Computed values

r2SCAN ΔSCF predicts that a Zn atom (neighbours O at 1.92, 1.99, 2.25 and 2.37 Å; H at 1.72 Å; nearest metal Ga at 3.03 Å; 1.72 Å from the defect) at an O vacancy holding one H (charge +1; as H on metal; the missing O was bonded to 3 In and 1 Zn; nearest metals Zn at 2.1 Å, In at 2.1 Å, In at 2.6 Å, In at 2.8 Å and Ga at 3.0 Å) in amorphous InGaZnO4 (remark: not checked against measurements; a learned potential made the glass; the structure isn't a minimum in HSE06; without the cell's charged background, about 0.2 eV higher per unit of positive charge) has a Zn 2p BE shift vs. mean Zn BE of the defect-free film of 0.24 eV.